First-principles data

At the r2SCAN on r2SCAN+rVV10 geometries level, a surface Al atom (bonded to 3 N, and to I of the adsorbate; level with the adsorbate-free surface's top heavy atom) beside intact adsorbed SiH2I2 on clean AlN(10-10) surface (coverage 1.08 per nm²) (remark: at best metastable, as a reacted form is lower) shows a Bader effective charge of aluminum in the ground state of 2.36 e and a QTAIM charge of Al in the presence of the core hole, including the hole's charge of 2.45 e.

According to r2SCAN on r2SCAN+rVV10 geometries, a surface Al atom (bonded to 5 O, and to Cl of the adsorbate; 0.1 Å below the adsorbate-free surface's top heavy atom) beside reacted HCl (split into Cl (on Al) and H (on O)) on clean α-Al2O3(1-102) slab (coverage 0.82 per nm²) (remark: other products may be lower) has a Bader effective charge of aluminum in the ground state of 2.50 e and a QTAIM charge of Al in the presence of the core hole, including the hole's charge of 2.86 e.

According to DFT-r2SCAN, the Ge-Al pair (GeY–AlY) in C-type yttrium sesquioxide (charge -1, on the Y site with 6 O at 2.25 to 2.33 Å and the Y site with 6 O at 2.28 Å, atom: Al with 4 O at 1.80 to 1.89 Å, part of the defect) has a ground-state partial charge on aluminum from Bader analysis of 2.48 e.

According to r2SCAN on r2SCAN+rVV10 geometries, a surface Al atom (bonded to 7 Al, and to C of the adsorbate; 0.4 Å above the adsorbate-free surface's top heavy atom) beside intact adsorbed CoCp(CO)2 on clean Al(111) surface (coverage 0.91 per nm²) (remark: partly dissociated, with a bond stretched by over 18%) has a Bader effective charge of aluminum in the ground state of 0.78 e and a QTAIM charge of Al in the presence of the core hole, including the hole's charge of -0.49 e.

According to DFT-r2SCAN, the N-F pair (NO–FO) in rhombohedral lanthanum aluminium oxide (charge 0, atom: Al with 4 O at 1.83 to 1.90 Å, 1 N at 1.88 Å and 1 F at 2.08 Å, 1.9 Å from the defect) has a ground-state partial charge on aluminum from Bader analysis of 2.50 e and an Al Bader charge variation ΔQ with respect to the perfect lattice of -0.02 e.

According to DFT-r2SCAN, Al on B's site next to B on N's site in h-BN in P63/mmc (at the measured lattice, charge +2, atom: Al with 3 N at 2.00 to 2.24 Å and 4 B at 2.11 to 2.53 Å, part of the defect) has a ground-state partial charge on aluminum from Bader analysis of 2.17 e.

According to DFT-r2SCAN, the H-O pair (H_i–O_As) in aluminium arsenide (charge 0, atom: Al with 1 H at 1.87 Å, 1 O at 1.96 Å and 3 As at 2.55 to 2.59 Å, 1.9 Å from the defect) has a ground-state partial charge on aluminum from Bader analysis of 2.12 e and an Al Bader charge variation ΔQ with respect to the perfect lattice of 0.13 e.

At the r2SCAN on r2SCAN+rVV10 geometries level, an Al atom (bonded to 3 N, and to O of the surface) of intact adsorbed Al(NMe2)3 on Si(100)-(2×1) with one OH and one H coadsorbed on each dimer in a non-alternating arrangement along the row (coverage 0.85 per nm²) (remark: the surface is metastable, as it has a lower form; at best metastable, as a reacted form is lower) shows a Bader effective charge of aluminum in the ground state of 2.43 e, a QTAIM charge of Al in the presence of the core hole, including the hole's charge of 2.78 e and an increase in the adsorbate's Bader electron population with the core hole (an overestimate of the charge transfer) of 0.16.

At the DFT-PBEsol level, (100) cleavage through a layer of substitutional Al on Fe sites in elemental iron in Im-3m, no. 229 (3.22 Al per nm² or 1 per 4 primitive cells of the plane, neutral cell, cut between atomic planes 1.39 Å apart, with Al on the relaxed surface after cleaving) shows an Al Bader charge of 0.98 e, a closest Al-Fe contact of 2.481 Å, a height of aluminum relative to the outermost substrate atom of 0.15 Å and an atomic magnetic moment of aluminum of 0.06 μB.

At the DFT-r2SCAN level, aluminium antimonide in F-43m, no. 216 shows a Bader charge of Al on the site beside 4 Sb of 1.74 e and a Bader charge of Sb on the site beside 4 Al of -1.74 e.

According to r2SCAN on r2SCAN+rVV10 geometries, an Al atom (in C2H6Al; bonded to 2 C, and to 2 O of the surface) of the adsorbed product of the step O-H* + AlMe3 → O-AlMe2* + CH4 on GaN(0001), with OH on three in four of the top Ga atoms and H2O on the rest (coverage 0.95 per nm²) (remark: the slab has an unscreened polarization field; the surface is metastable, as it has a lower form; the product may have lower forms) has a Bader effective charge of aluminum in the ground state of 2.37 e, a QTAIM charge of Al in the presence of the core hole, including the hole's charge of 2.56 e and an increase in the adsorbate's Bader electron population with the core hole (an overestimate of the charge transfer) of 0.26.

According to r2SCAN on r2SCAN+rVV10 geometries, an Al atom (in C4H10AlO; bonded to O and C, and to 2 O of the surface) of the adsorbed product of the step O-H* + AlMe2(OiPr) → O-AlMe(OiPr)* + CH4 on HfO2(-111) (monoclinic, hydroxylated, 2.3 terminal OH + 2.3 bridging OH + 2.3 H2O per nm²) (coverage 0.76 per nm²) (remark: the product may have lower forms) has a Bader effective charge of aluminum in the ground state of 2.43 e, a QTAIM charge of Al in the presence of the core hole, including the hole's charge of 2.77 e and an increase in the adsorbate's Bader electron population with the core hole (an overestimate of the charge transfer) of 0.29.